Computed values

r²SCAN+rVV10 gives a surface Ru atom (bonded to 6 Al and 4 Ru, and to 3 C of the adsorbate; 0.2 Å above the adsorbate-free surface's top heavy atom) beside reacted MgCp2 (split into C5H5Mg (on Al and Ru) and C5H5 (on Ru)) on bare RuAl(110) surface (at a coverage of 1.00/nm²) (remark: other products may be lower) a shortest Ru–Al bond length of 2.58 Å, a largest bonded Ru–Al distance of 2.70 Å, a lower end of the Ru–Ru bond-length range of 2.96 Å, a max. Ru-Ru bond distance of 3.10 Å, a length of the shortest ruthenium–carbon bond to the adsorbate of 2.12 Å and a longest Ru–C bond length to the adsorbate of 2.34 Å.